First-principles data

1. (110)-oriented Y2CoZn surface in P4/mmm, no. 123, slab thickness = 9.6 Å: HSE06 (remark: doubtful) work function 3.31 eV
2. SrCa2Au in Pnma, (010) surface, 14.9 Å film: HSE06 work function 2.69 eV
3. Nb2B3 in Cmcm, (001) surface, 9.3 Å film: r2SCAN+SOC work function 4.13 eV
4. NbCuSe2 in P63mc, (11-20) surface, 5.3 Å film: PBEsol work function 4.66 eV
5. GaSF in R3m, sheet, 4 layers: HISS (remark: doubtful: the k-mesh, or the interpolation on it, may be too coarse) work function 3.06 eV
6. (100)-oriented orthorhombic SrCuO2 surface, slab thickness = 3.6 Å: HISS (remark: doubtful) work function 1.48 eV
7. (001)-oriented tetragonal PdF2 surface, slab thickness = 8.7 Å: WC work function 5.43 eV
8. (11-20)-oriented CoPdNi4 surface in P3m1, no. 156, slab thickness = 5.1 Å: r²SCAN work function 4.42 eV
9. (010)-oriented Cr2B surface in Fddd, no. 70, slab thickness = 7.3 Å: r2SCAN+rVV10 work function 4.05 eV [expt.: Cr2B (Fddd): work function = 2.46 eV (extrapolated to 0 K from linear high-temperature dependence)]
10. (110)-oriented Y3ScAl4 surface in P4/mmm, no. 123, slab thickness = 12.4 Å: r2SCAN+D3(BJ)-ATM work function 3.52 eV
11. (010)-oriented Nb2Ni2GeSi surface in Pmc21, no. 26, slab thickness = 14.2 Å: HSE12 work function 4.14 eV
12. BaLaPd2Ga2 in P-3m1, (11-20) surface, 6.8 Å film: BEEF-vdW work function 3.22 eV
13. (100)-oriented BaMgPt2Al surface in I-4m2, no. 119, slab thickness = 6.4 Å: r²SCAN work function 3.48 eV
14. (110)-oriented Ir3PtAl4 surface in P4/mmm, no. 123, slab thickness = 10.3 Å: MS-PBEl work function 5.04 eV
15. LaRh2Si2 in I4/mmm, (100) surface, 6.1 Å film: N12 work function 3.58 eV
16. (001)-oriented MgHfSb surface in P4/nmm, no. 129, slab thickness = 14.7 Å: PBEsol+SOC work function 3.82 eV
17. (001)-oriented LaZn2In surface in Pmma, no. 51, slab thickness = 23.0 Å: GAM work function 3.35 eV
18. (10-10)-oriented YScPd surface in P-62m, no. 189, slab thickness = 18.3 Å: r²SCAN work function 2.80 eV
19. (10-10)-oriented ScCuIn surface in P-62m, no. 189, slab thickness = 12.7 Å: LDA work function 3.55 eV
20. (010)-oriented In2Au2Sn surface in P21/m, no. 11, slab thickness = 7.1 Å: PBEsol work function 4.41 eV
21. (110)-oriented La3Zn2 surface in I4/mmm, no. 139, slab thickness = 7.9 Å: r2SCAN+SOC work function 2.97 eV
22. (101)-oriented VIr2 surface in I41/amd, no. 141, slab thickness = 7.4 Å: LDA work function 4.53 eV
23. (001)-oriented FeZn2 surface in Cmcm, no. 63, slab thickness = 8.4 Å: HISS work function 4.55 eV
24. (101)-oriented Hf3Zn2 surface in P4/mmm, no. 123, slab thickness = 9.5 Å: PBEsol work function 4.09 eV